Computed values

| compound | system | method | remark | Al Bader charge (ground state) [e] | final-state Bader charge of Al, including the core-hole charge [e] |
|---|---|---|---|---|---|
| adsorbate-free Al (111) facet | surface Al atom (bonded to H and 7 Al; 0.1 Å below the adsorbate-free surface's top heavy atom) beside the adsorbed product of the step Et* → CH2=CH2* + H* (earlier: Et is adsorbed alone), coverage 0.91 per nm² | r2SCAN on r2SCAN+rVV10 geometries | the product may have lower forms | 0.32 | -1.09 |
| bare amorphous Al2O3 | surface Al atom (bonded to 3 O, and to Cl of the adsorbate; 0.1 Å below the adsorbate-free surface's top heavy atom) beside reacted SiMe3Cl (split into C3H9Si (on O) and Cl (on Al)), coverage 0.90 per nm² | r2SCAN on r2SCAN+rVV10 geometries | one small patch, and a learned potential made the glass; other products may be lower | 2.46 | 2.86 |